First-principles data

Task: estimate the r²SCAN result for Dy2O3 (R-3m) (no spin).
Answer: E$_{form}$ -3.8 eV/atom
When Dy2O3 (Ia-3) is measured, the formation enthalpy is -446.8 kcal/mol (298 K).

Q: What does r²SCAN give for Cu17AlP9 (Pmm2)?
A: The magnetic moment per atom is 0.0 μB/atom.

Task: estimate the r²SCAN result for a (102)-oriented Ni$_2$Mg$_3$ surface (#127) (without spin polarization).
Answer: E$_{surf}$ 1.1 J/m²

Q: What does r²SCAN give for the (001) surface of EuZn7V16O48 (C2/m)?
A: The electron work function is 5.1 eV.

Task: estimate the r²SCAN result for ScLaCCl$_2$ (#11).
Answer: density 3.92 g/cm3, ΔE vs. competing phases 169 meV per atom and cohesion energy 5.31 eV/atom

Q: What does r²SCAN give for Ir$_2$Y$_6$O (#14)?
A: The density is 7.31 g/cm3, the ΔE vs. competing phases is 28 meV per atom, the cohesion energy is 5.87 eV/atom and the density of states at the Fermi energy is 0.76 per eV per atom.

Q: What does HSE give for YNaSiO$_4$ (#62)?
A: The calculated minimum direct band gap is 6.24 eV.

Q: What does PBE0 give for Y5AlSi6O21 (C2)?
A: The magnetic moment per atom is 0.0 μB/atom.

Q: What does r²SCAN give for CrWGe (#139)?
A: The E$_{form}$ is 0.1 eV/atom.

Q: What does r²SCAN give for a (10$\bar{1}$)-oriented GdBi$_{11}$O$_{30}$CS$_5$ surface (#1) (remark: may be polar)?
A: The E$_{surf}$ is 0.6 J/m².

Q: What does r²SCAN+D4 give for a neutral Te monovacancy ($\mathrm{V_{Te}}$) in tetradymite-type Bi$_2$TeSe$_2$?
A: The vacancy-induced change in total magnetic moment is 0.00 μB.

Task: estimate the r²SCAN result for Ir$_2$TaMg$_2$ (#139).
Answer: shear modulus 69 GPa and tensile modulus 167 GPa